DFT results

[r²SCAN] orthorhombic InGa3P4 [Amm2, no. 38], Te dopant on a P site (next to 4 Ga), 1 out of 16: ΔE_sub = 1.28 eV
[r²SCAN] cubic HfTiMoCo [F-43m, no. 216], (1 1 0) surface, 4.4-Å-thick slab: mean distance to the closest neighbouring atom = 2.472 Å, separation of the film's two opposite outermost atomic planes = 2.411 Å, minimum interatomic distance = 2.378 Å
[r2SCAN+SOC] monoclinic WTaAs3 [C2/m, no. 12], (0 0 1) surface, 8.0-Å-thick slab (remark: doubtful: it includes the strain energy of another functional's geometry): surface energy = 1.23 J/m²
[PBEsol] HfV3C4 [R-3m]: D(E) averaged from about 0.4 eV below to about 0.4 eV above E_F = 0.459 states/eV per atom
[PBEsol] AgAuSn2Sb2 [P-4m2]: VRH shear modulus G = 6.86 GPa, Hill-averaged Young's modulus = 19.94 GPa, AgSnSb–AuSnSb mixing energy (F-43m endmembers as reference) = 0.987 meV/atom, VRH Poisson's ratio = 0.453, polycrystalline longitudinal sound velocity = 3.064 km/s, S-wave velocity of the polycrystalline material = 0.896 km/s
[PET-OMat-S (machine-learned potential)] Zr4BN2 [P21/m], As substituting for N, 1 in 8: ΔE_sub = 3.29 eV
[MS-B86bl] hexagonal WMoCrC3 [P-6, no. 174], Ti dopant on a Cr site, 1 out of 6: D(E) averaged from about 0.4 eV below to about 0.4 eV above E_F = 0.335 states/eV per atom
[PBEsol] tetragonal V2Rh9Al [P4/mmm, no. 123], Zn dopant on an Al site, 1 out of 4: D(E) averaged from about 0.4 eV below to about 0.4 eV above E_F = 0.830 states/eV per atom